orthorhombic SiTeS (Ima2); RPA@r2SCAN; heat of formation -0.44 eV atom⁻¹
Ga2AlBAs4 (I-42m); DFT (PBEsol); heat of formation -0.20 eV atom⁻¹
rhombohedral SiP (R3m); MACE-MPA-0+D3(BJ) (machine-learned potential); heat of formation -0.19 eV atom⁻¹ [measured: SiP (Cmc21): formation enthalpy = -0.321 eV/atom (298 K)]
orthorhombic TaTi2Ni6Al3 (Immm); MACE-MPA-0 (machine-learned potential); heat of formation -0.56 eV atom⁻¹